AlGe (space group Pbca, orthorhombic) / r2SCAN / formation enthalpy 0.06 eV atom⁻¹
K2LiGaAs2 (space group Ibam, orthorhombic) / r2SCAN+rVV10 / formation enthalpy -0.72 eV atom⁻¹
Ag3SbS4 (space group Pmn21, orthorhombic) / r2SCAN / formation enthalpy -0.18 eV atom⁻¹
CsAsBr4 (space group P-1, triclinic) / r2SCAN+rVV10 / formation enthalpy -1.04 eV atom⁻¹
Ca3Pt4Al7 (space group C2/m) / r2SCAN / formation enthalpy -0.93 eV atom⁻¹
KBiSe2 (space group R-3m, rhombohedral) / r2SCAN+rVV10 / formation enthalpy -0.93 eV atom⁻¹
Hg2SbI (space group P-4m2, tetragonal), NSP calculation / r2SCAN+rVV10 / formation enthalpy -0.07 eV atom⁻¹
Y7Cu16CoO32 (space group C2) / r2SCANh / formation enthalpy -1.76 eV atom⁻¹
CaPd4P3 (space group P4/mmm, tetragonal) / r2SCAN / formation enthalpy -0.74 eV atom⁻¹
Cs3Hg2MnCl9 (space group P-3m1) / HSE06+D3 / formation enthalpy -1.62 eV atom⁻¹
Y6CoBi2 (space group Imm2, orthorhombic) / r2SCAN / formation enthalpy -0.55 eV atom⁻¹
monoclinic AlNbO4 / r2SCAN+rVV10 / formation enthalpy -3.13 eV atom⁻¹
AgCuInGaTe4 (space group I-4, tetragonal) / HSE06+D3 / formation enthalpy -0.32 eV atom⁻¹
GdAuTe2 (space group P-421m) / r2SCAN+rVV10 / formation enthalpy -0.99 eV atom⁻¹
Zn16Hf7VO32 (space group C2/m) / r2SCANh / formation enthalpy -2.46 eV atom⁻¹
ScNb3O9 (space group C2/c) / PBE0 / formation enthalpy -2.89 eV atom⁻¹
SrCaInN (space group Cmcm, orthorhombic) / r2SCAN / formation enthalpy -0.77 eV atom⁻¹
Na3AsSe3 (space group P213, cubic) / r2SCAN / formation enthalpy -0.95 eV atom⁻¹
Nb5Be2Sb (space group I4/mcm) / r2SCAN+rVV10 / formation enthalpy -0.28 eV atom⁻¹
PrIrCl (space group R-3m, rhombohedral) / r2SCAN+D4 / formation enthalpy -1.59 eV atom⁻¹
Mg2TaIr3 (space group Cmmm, orthorhombic) / r2SCAN / formation enthalpy -0.65 eV atom⁻¹
Sc4AgZn3 (space group R-3m, rhombohedral) / r2SCAN / formation enthalpy -0.37 eV atom⁻¹
LaAuTe2 (space group Pbcm, orthorhombic) / r2SCAN / formation enthalpy -1.22 eV atom⁻¹
Mn3Sn (space group Pm-3m) / r2SCAN / formation enthalpy -0.06 eV atom⁻¹